DFT results

Calculations on the (10-10) face of AlAg5 (P-62m) (12.8 Å thick film) with HSE06 yield a calculated electronic band gap of 0.00 eV.